Calculated properties

* Li4PdHg2Cd (I4/mmm): a learned potential, at 300 K with vibrations, on a structure that the potential relaxed and DFT didn't MLIP atomic volume at room temperature with phonon contributions 16.49 A^3/atom
* Ni$_3$Nd$_2$As$_4$ (P-4m2, no. 115): a learned potential, at 300 K with vibrations, on a structure that the potential relaxed and DFT didn't MLIP atomic volume at room temperature with phonon contributions 17.78 A^3/atom
* Tl$_2$Hg$_4$TmNa (Amm2, no. 38): a learned potential, at 300 K with vibrations, on a structure that the potential relaxed and DFT didn't MLIP atomic volume at room temperature with phonon contributions 23.78 A^3/atom
* Cu$_6$MgPr$_2$ (C2/m, no. 12): a learned potential, at 300 K with vibrations, on a structure that the potential relaxed and DFT didn't MLIP atomic volume at room temperature with phonon contributions 17.14 A^3/atom